Computed values

| formula | case | method | remark | result |
|---|---|---|---|---|
| Co-decorated Σ19 (331)[1-10] symmetric tilt GB in face-centred cubic Cu | taking the place of copper atoms, 3.59 solute atoms per square nanometre | PBEsol + Landauer transport | the same calculation in r2SCAN missed its lab check on pure metals' clean boundaries; the solute hardly binds there; the solute's site lies off the boundary plane; what a magnetic solute adds depends strongly on the functional; may not be converged | specific resistance of the spin-up channel 0.521 fΩ m²; specific resistance, ↓ spin channel only 1.22 fΩ m² |
| the gas-phase dissociative ionization e⁻ + GeCl(NMe2) → GeCl + NMe2⁺ (rearranged) + 2 e⁻ | - | PBE0-D3(BJ)//ωB97X-D3(BJ) | not checked against measurements | thermochemical threshold at 0 K 9.11 eV |
| O vacancy near the interface of amorphous Al2O3 on bixbyite In2O3(001) | interface 1, depth 3.0 Å into a-Al2O3, 3 aluminum neighbors | HISS | one site in one model; not converged with the cell's size; a lower structure may be missing; the same calculation in HSE06 missed its lab check | effective Hubbard correlation energy U of the defect at charge +1 -2.80 eV |
| atomic B on the W(110) surface | 1.8 B atoms/nm², most stable site | rev-vdW-DF2 | this method missed its lab check on pure metals | reaction energy ΔE of BH3(g) → B(ads) + 3/2 H2(g) (ΔE < 0 exothermic) -1.19 eV |